DFT results

Q: What does M11 give for an Ir-for-Sb substitution (5-fold site) in Sb2AsS2 (C2/m, #12) (1 out of 12)?
A: The calculated maximum bandgap in the neighbourhood of the Fermi energy is 4.868 eV and the calculated HOMO-LUMO gap is 4.868 eV.

Task: estimate the r²SCAN result for Li2TlCl3 (P-4m2, #115).
Answer: V/N 23.1 Å³ per atom

Q: What does PBEsol give for the (101) surface of ReCr2O6 (P42/mnm, #136) (film thickness 8.0 Å)?
A: The largest single-site spin moment (m_max) is 2.314 μB.

Q: What does DD-RSH-CAM give for W substituting for V in ScAgV2O7 (C2) (1 in 6)?
A: The calculated maximum bandgap in the neighbourhood of the Fermi energy is 4.383 eV, the calculated HOMO-LUMO gap is 4.383 eV, the total spin magnetic moment of the cell is 1 μB and the largest single-site spin moment (m_max) is 0.981 μB.

Task: estimate the rVV10 result for a sheet of InAlTe3 (R3m, #160) (layer count 1).
Answer: energy of cleavage 0.44 J/m²

Q: What does HSE06 give for the (100) surface of Ti2TaNi2Al5 (P4/mbm, #127) (film thickness 17.2 Å) (remark: doubtful: it includes the strain energy of another functional's geometry)?
A: The surface formation energy is 1.62 J/m².

Task: estimate the r²SCAN result for the (100) surface of Ba3SiCl2 (Immm, #71) (film thickness 7.0 Å).
Answer: workfunction 1.87 eV

Q: What does rev-vdW-DF2 give for a Sn-for-Ta substitution (6-fold site) in ZrTa4C3 (P63/mmc, #194) (with 12.5% tin)?
A: The mean density of states in a window of roughly ±0.4 eV centred on EF is 0.533 states/eV per atom.

Q: What does r²SCAN give for Rh3NiAl4 (P4/mmm, #123)?
A: The V/N is 12.9 Å³ per atom.

Q: What does PBEsol give for La3Pd4Ge4 (C2/m, #12)?
A: The unit cell dimension a is 5.989 Å, the cell parameter along the b axis is 25.18 Å and the lattice parameter c is 4.146 Å.

Q: What does HSE06 give for the (100) surface of HfZrN2O (I4mm, #107) (film thickness 6.0 Å)?
A: The average nearest-neighbour interatomic distance is 2.011 Å, the slab thickness between the outermost nuclei is 4.073 Å and the minimum nearest-neighbour distance is 1.948 Å.

Q: What does HSE06 give for Ni substituting for Pd (site 2 of 3) in Y2Pd4CuGa3 (C222) (1 in 12)?
A: The ΔE_sub is 0.95 eV.

Task: estimate the HSE06 result for the (010) surface of MoIr5 (C2/m, #12) (film thickness 3.8 Å).
Answer: mean density of states in a window of roughly ±0.2 eV centred on EF 1.026 states/eV per atom

Task: estimate the r²SCAN result for P substituting for Te (site 1 of 2) in Cd4HgS3Te2 (Cm) (1 in 6).
Answer: ΔE_sub 1.30 eV

Task: estimate the HSE06 result for the (100) surface of NbVO5 (P4/nmm, #129) (film thickness 10.2 Å).
Answer: E_vac − E_CBM 5.02 eV

Q: What does HSE06 give for the (11-20) surface of BaPdO3 (P63mc, #186) (film thickness 11.3 Å)?
A: The surface formation energy is 0.62 J/m².

Q: What does HISS+SOC give for CsBr3 (cesium tribromide) (Pnma, #62)?
A: The calculated Eg (direct) is 3.773 eV.

Q: What does LDA give for a Ru-for-Ge substitution in GeBi4Te7 (P-3m1, #164) (1 out of 4) (remark: doubtful: it includes the strain energy of another functional's geometry)?
A: The ΔE_sub is 1.11 eV.

Task: estimate the PBEsol result for a Mg-for-Al substitution in Heusler TiCu2Al (1 out of 8).
Answer: ΔE_sub 0.89 eV

Task: estimate the HSE06+D3 result for a sheet of alpha-magnesium chloride (R-3m, #166) (N = 4 layers).
Answer: average nearest-neighbour interatomic distance 2.499 Å, distance between the outermost atomic planes 20.80 Å and mean interlayer distance 6.026 Å

Task: estimate the SOGGA11 result for a neutral Sc-site vacancy (next to 2 As, 1 Ge and 3 Te) in Sc4GeAsTe2 (P2/m, #10) (32-atom host supercell).
Answer: mean density of states in a window of roughly ±0.4 eV centred on EF 0.227 states/eV per atom

Task: estimate the rev-vdW-DF2 result for a neutral Sr interstitial in SrRu2IrGa4 (R-3m) (32-atom cell, from the pure elements) (remark: doubtful: it includes the strain energy of another functional's geometry).
Answer: formation enthalpy 3.75 eV

Q: What does r²SCAN give for MgCo5Ga4 (P4/mmm, #123)?
A: The unit cell dimension a is 2.871 Å, the lattice parameter c is 14.35 Å, the density ρ is 8.390 g/cc, the average nearest-neighbour interatomic distance is 2.450 Å and the minimum nearest-neighbour distance is 2.402 Å.

Task: estimate the HSE06 result for In3GaAl4Sb3As5 (Pm).
Answer: heat of formation -0.38 eV atom⁻¹

Task: estimate the r²SCAN result for W5Mo (C2/m).
Answer: minimum nearest-neighbour distance 2.743 Å

Q: What does r²SCAN give for a P-for-N substitution in SrTaNO2 (P4mm, #99) (1 out of 6)?
A: The ΔE_sub is 2.20 eV.

Task: estimate the PET-OMat-S (machine-learned potential) result for a Cu-for-Pd substitution (site 2 of 3) in YSc4Pd5 (P4/mmm, #123) (1 out of 20).
Answer: ΔE_sub 1.23 eV

Task: estimate the r²SCAN result for the (11-20) surface of Si3C (P-6m2, #187) (film thickness 6.8 Å).
Answer: E_vac − E_CBM 4.74 eV

Task: estimate the LDA (VWN) result for YAgCu (I4mm, #107).
Answer: mean density of states in a window of roughly ±0.2 eV centred on EF 0.438 states/eV per atom and mean carrier speed at the Fermi energy 5.577 10⁵ m/s

Q: What does optB88-vdW give for Zr3PdAu2Zn3 (P-62m) (remark: doubtful: it includes the strain energy of another functional's geometry)?
A: The heat of formation is -0.52 eV atom⁻¹.

Q: What does vdW-DF2 give for IrNi5Zn4 (P4/mmm, #123) (remark: doubtful: it includes the strain energy of another functional's geometry)?
A: The heat of formation is -0.04 eV atom⁻¹.

Task: estimate the r²SCAN result for a Zn-for-Mo substitution (site 1 of 2) in MoN (molybdenum mononitride) (P63/mmc, #194) (1 out of 16).
Answer: unit cell dimension a 2.847 Å, lattice parameter c 11.40 Å, mean dopant–neighbour distance over the 6 closest atoms 2.251 Å and per-atom volume change ΔV/V0 0.111 %